Q: What does r²SCAN give for Ca2MnIr4Ge3 [P-4m2]?
A: The d_NN(Ir–Ge) is 2.45 Å, the d_NN(Mn–Ir) is 2.50 Å and the d_NN(Ca–Ge) is 3.19 Å.

Task: estimate the r²SCAN result for ordered ZrRhCuIn₀.₅Al₀.₅ [P4̄m2].
Answer: d_NN(Rh–Al) 2.69 Å, d_NN(Zr–Rh) 2.69 Å, d_NN(Zr–Cu) 2.70 Å and d_NN(Cu–In) 2.81 Å

Task: estimate the r²SCAN result for the Nb-Co-Ir compound Nb₂CoIr₉ [P4/mmm].
Answer: d_NN(Co–Ir) 2.70 Å, Ir–Ir nearest-neighbor distance 2.70 Å and d_NN(Nb–Ir) 2.72 Å

Task: estimate the r²SCAN result for zirconium titanium gold oxide (Zr₂TiAuO) [P4/mmm].
Answer: d_NN(Ti–O) 2.04 Å, d_NN(Zr–O) 2.23 Å and d_NN(Zr–Au) 3.03 Å

Q: What does r²SCAN give for Cr5RuRh6 [Immm]?
A: The d_NN(Cr–Rh) is 2.64 Å and the d_NN(Cr–Ru) is 2.66 Å.

Q: What does r2SCAN+U give for copper rhodium fluoride (Cu₂RhF₆) [Pnnm]?
A: The d_NN(Cu–F) is 1.98 Å and the d_NN(Rh–F) is 1.99 Å.

Q: What does r²SCAN give for hafnium aluminum carbide (Hf₄AlC₃) [P6₃/mmc]?
A: The d_NN(Hf–C) is 2.23 Å and the d_NN(Hf–Al) is 3.01 Å.

Task: estimate the r²SCAN result for the Cu-Ga compound CuGa₄ [Cmcm].
Answer: d_NN(Cu–Ga) 2.52 Å and Ga–Ga nearest-neighbor distance 2.52 Å

Q: What does r²SCAN give for the Sc-Ag compound Sc₃Ag₂ [I4/mmm]?
A: The d_NN(Sc–Ag) is 2.94 Å.

Task: estimate the r²SCAN result for lanthanum copper zinc germanide (La₂Cu₃ZnGe₄) [P4̄m2].
Answer: d_NN(Cu–Ge) 2.43 Å, d_NN(Zn–Ge) 2.54 Å and d_NN(La–Ge) 3.23 Å

Task: estimate the r²SCAN result for gold gallium germanide (Au₅Ga₂Ge₂) [C2/m].
Answer: d_NN(Au–Ge) 2.54 Å and d_NN(Au–Ga) 2.56 Å

Q: What does r²SCAN give for ordered Ta₀.₅Nb₀.₅PdB [Amm2]?
A: The B–B nearest-neighbor distance is 1.78 Å, the d_NN(Pd–B) is 2.35 Å, the d_NN(Nb–B) is 2.41 Å and the d_NN(Ta–B) is 2.41 Å.

Q: What does r²SCAN give for Ca2Ni3Al9 [Cmcm]?
A: The d_NN(Ni–Al) is 2.50 Å and the d_NN(Ca–Al) is 2.97 Å.

Q: What does r²SCAN give for the Y-Mg-Ag-Sn compound YMg₂Ag₂Sn₂ [R3̄m]?
A: The d_NN(Mg–Ag) is 2.78 Å, the d_NN(Ag–Sn) is 2.84 Å and the d_NN(Y–Sn) is 3.18 Å.

Task: estimate the r²SCAN result for Ca2IrSi2 [C2/m].
Answer: d_NN(Ir–Si) 2.39 Å, Si–Si nearest-neighbor distance 2.48 Å and d_NN(Ca–Si) 2.93 Å

Task: estimate the r²SCAN result for cesium potassium technetium oxide (CsK₂TcO₄) [I4̄2m].
Answer: d_NN(Tc–O) 1.83 Å, d_NN(K–O) 2.62 Å and d_NN(Cs–O) 3.25 Å

Q: What does r2SCAN+rVV10 give for barium iridium oxide (Ba₆IrO) [P3̄1m]?
A: The d_NN(Ba–O) is 2.80 Å and the d_NN(Ba–Ir) is 2.96 Å.

Q: What does r²SCAN give for NaCa₃(CO₃)₄ [R32]?
A: The d_NN(C–O) is 1.28 Å, the d_NN(Ca–O) is 2.31 Å and the d_NN(Na–O) is 2.56 Å.

Task: estimate the r²SCAN result for zinc indium oxide (ZnIn₂O₄) [Pnma].
Answer: d_NN(Zn–O) 1.84 Å and d_NN(In–O) 2.15 Å

Q: What does r2SCAN+U+rVV10 give for Cr(NH3)2F3 [C2/m]?
A: The d_NN(N–H) is 1.02 Å, the d_NN(H–F) is 1.87 Å and the d_NN(Cr–F) is 1.89 Å.

Task: estimate the r²SCAN result for the Co-Pt compound Co₅Pt₂ [C2/m].
Answer: Co–Co nearest-neighbor distance 2.52 Å and d_NN(Co–Pt) 2.55 Å

Task: estimate the r²SCAN result for the Ca-Pd-Bi compound CaPd₁₅Bi₄ [P4/mmm].
Answer: d_NN(Pd–Bi) 2.81 Å, Pd–Pd nearest-neighbor distance 2.84 Å and d_NN(Ca–Pd) 2.90 Å

Q: What does r²SCAN give for nickel aluminum silicide (Ni₈Al₂Si) [C2/m]?
A: The d_NN(Ni–Si) is 2.34 Å, the d_NN(Ni–Al) is 2.39 Å and the Ni–Ni nearest-neighbor distance is 2.42 Å.

Q: What does r²SCAN give for the Ac-Pd-Al compound AcPd₂Al₃ [P6/mmm]?
A: The d_NN(Pd–Al) is 2.68 Å and the d_NN(Ac–Pd) is 3.23 Å.